Simulation summary

ordered Zr0.5Ti1.5Ge (Fmm2) / hybrid DFT (HSE06) / density of states within about 0.4 eV of the Fermi energy: 0.757 states/eV per atom
Sr2CaIr (Pnma) / vdW-DF3-opt1 / density of states within about 0.4 eV of the Fermi energy: 0.548 states/eV per atom
CaMg2Rh (Cmcm), neutral V_Rh, 32-site supercell / DFT (r2SCAN) / density of states within about 0.4 eV of the Fermi energy: 0.474 states/eV per atom
manganese aluminum (Pm-3m), Hf_Mn, 1 out of 16 / DFT (r2SCAN) / density of states within about 0.4 eV of the Fermi energy: 0.505 states/eV per atom / spin polarization near the Fermi level: -40.43 % / highest spin moment of any atom: 3.515 μB